Simulation summary

Compound, Space group, Method, Shear modulus of elasticity [GPa], Young modulus [GPa]
Ba3CrO5, I4/mcm, r²SCAN, 38, 99
NaPd6Si4, P-6m2, r²SCAN, 48, 130